DFT results

compound  symmetry  case  functional  result
Mo4AlSnC2  P-6m2  -  HSE06  density of states within about 0.2 eV of the Fermi level 0.536 states/eV per atom
Co₄Rh  I4/m  +2% (001) biaxial strain  LDA  density of states within about 0.2 eV of the Fermi level 1.523 states/eV per atom; spin polarisation near the Fermi level -42.15 %; largest spin moment on one atom 1.679 μB
ScAl2Si2  P-3m1  -  PBEsol  density of states within about 0.2 eV of the Fermi level 0.363 states/eV per atom
La₃SnO  Pm-3m  -1.6% (001) biaxial strain  r2SCAN  density of states within about 0.2 eV of the Fermi level 0.930 states/eV per atom; energy relative to the unstrained cell 6.386 meV/atom; mean in-plane stress, positive in tension -2.553 GPa